First-principles data

According to r2SCAN, the (001) face of eta2-CuAl has a surface energy σ of 1.50 J/m^2. At the r²SCAN+rVV10 level, NaRhP2O7 (P2_1/c) shows a magnetic moment per atom of 0.00 Bohr magnetons per atom.